{"formula": "hafnium diarsenide", "sg": "Pnma", "xc": "r2SCAN meta-GGA", "atomic volume [A^3/atom]": 19}
{"formula": "Mo4S6TeSe", "sg": "P1", "xc": "TM", "remark": "doubtful: it includes the strain energy of another functional's geometry", "formation energy per atom [eV atom⁻¹]": -0.9}
{"formula": "dinickel phosphide", "sg": "I4/mcm", "xc": "BEEF-vdW", "average DOS within approximately ±0.2 eV of the Fermi level [states/eV per atom]": 0.721}
{"formula": "MnPtCoAl", "sg": "F-43m", "xc": "r2SCAN meta-GGA", "formation energy per atom [eV atom⁻¹]": -0.7}
{"formula": "Mo2Ir3Zn", "sg": "P4/mmm", "xc": "DFT (PBEsol)", "atomic volume [A^3/atom]": 14}
{"formula": "FeNi2Al3", "sg": "P4/mmm", "xc": "LAK", "theoretical band gap E_g [eV]": 0.0}
{"formula": "CoPd4Zn", "sg": "P4/mmm", "case": "under an applied pressure of 12 GPa", "xc": "v2-sregTM", "net spin moment [μB per atom]": 0.4}
{"formula": "BiSb7O12", "sg": "P1", "xc": "SevenNet-l3i5+D3(BJ) (machine-learned potential)", "formation energy per atom [eV atom⁻¹]": -1.3}